Calculations on the 119Sn Mössbauer parameters of Heusler LuPd2Sn with DFT-r2SCAN yield an isomer shift against CaSnO3 or SnO2 (Sn) of 1.49 mm/s and a quadrupole splitting (Sn) of 0.00 mm/s.